DFT results

Task: estimate the AM05 result for CsKAl2Pb2 (P4mm) (remark: doubtful).
Answer: density of states within about 0.2 eV of the Fermi level 0.134 states/eV per atom

Task: estimate the PBEsol result for CaPdZn (Imma).
Answer: longitudinal speed of sound in a polycrystal 4.340 km/s, transverse speed of sound in a polycrystal 2.134 km/s and elastic Debye temperature 270.3 K

Task: estimate the r²SCAN+SOC result for TaV2N3 (R32).
Answer: computed band gap 0.00 eV

Task: estimate the PET-OMat-S (machine-learned potential) result for CdZn3Se2Te2 (R3m) (+0.75% uniaxial strain along [11-20]) (remark: without LO-TO splitting).
Answer: highest zone-center phonon 211 cm-1

Q: What does MACE-MPA-0 (machine-learned potential) give for ordered Hf0.5Zr0.5Mo2 (F-43m)?
A: The volume is 18.1 Å³/atom.

Task: estimate the PBEsol result for TiNb2Pt (Ama2).
Answer: resistivity at 300 K 50.6 μΩ cm

Q: What does rVV10 give for GeFBr (Pmn21)?
A: The computed smallest direct gap is 2.791 eV.

Q: What does r2SCAN give for Ca2AgGaTe4 (I-42m)?
A: The volume is 37.3 Å³/atom.